According to r²SCAN+rVV10, monoclinic Rb2SnTe4 (C2/m) has a density ρ of 4.47 g/cm³, a signed distance to the hull of all other phases (positive above) of 67 meV per atom and a cohesive energy of 2.84 eV atom⁻¹.